r²SCAN run on InGaZnO₄ (amorphous, quench rate = 3 K/ps), O atom (bonded to 2 Ga and 1 Zn; 3.24 Å from the defect) at an O vacancy holding one H (charge -1; as H on metal; the missing O was bonded to 1 In, 1 Ga and 2 Zn; nearest metals Ga at 1.7 Å, Zn at 1.9 Å, In at 2.4 Å, Zn at 2.5 Å and Ga at 3.5 Å) (remark: not checked against measurements; a learned potential made the glass; it may ionize in a larger cell; metals trap two of the electrons, and in HSE06 such forms are almost never as stable as charge +1; without the cell's charged background, about 0.2 eV higher per unit of positive charge; with the core hole its sign may differ) finished: initial-state O 1s binding-energy shift (relative to its element's mean in the defect-free film) = -0.46 eV, initial-state O 1s binding-energy shift (relative to the same atom without the defect) = -0.32 eV